Calculated properties

| compound | case | theory | remark | E<sub>B</sub>, positive when bound, relative to interstitial F 5.7 Å deep in amorphous HfO<sub>2</sub>, E<sub>F</sub> = E<sub>VBM</sub> of amorphous In<sub>3</sub>GaZn<sub>2</sub>O<sub>8</sub> [eV] |
|---|---|---|---|---|
| O vacancy with added F near the amorphous HfO<sub>2</sub>/amorphous In<sub>3</sub>GaZn<sub>2</sub>O<sub>8</sub> interface | 0.0 Å into the amorphous HfO2 from interface 2 | HSE06 | one site in one model; includes a wider rearrangement of the stack; a lower structure may be missing; not checked against measurements | 1.31 |